Calculated properties

At the HSE06+D3(BJ) level, VN2S6 (No. 146) shows a calculated bandgap of 0.00 eV.

According to PBEsol+DMFT, MnPbNaH6 (No. 216) has a calculated bandgap of 0.00 eV.

At the hybrid DFT (HSE06) level, AlLi3La2Ge4 (No. 115) (in the unit cell of La2Li3AlSn4) shows a calculated bandgap of 0.00 eV.

At the HSEsol level, C8H9NSe (No. 2) ((001) biaxial strain, ε = -0.75%) shows a calculated bandgap of 2.84 eV.